Calculated properties

- Bi3SbTe6 in Cm, monoclinic, two-dimensional (2D) nanosheet, 2 layers thick: PBE+D3(BJ) theoretical VBM–CBM gap 0.50 eV
- InBi in P4/nmm, (100) surface, 7.5 Å film: PBE theoretical VBM–CBM gap 0.00 eV
- CdHgS2 in Pmn2_1, orthorhombic, (100) facet, film 8.3 angstroms in thickness: HSE06@PBE theoretical VBM–CBM gap 2.24 eV
- ZrVSi in P4/nmm, tetragonal, (100) facet, film 11.1 angstroms in thickness: PBEsol theoretical VBM–CBM gap 0.00 eV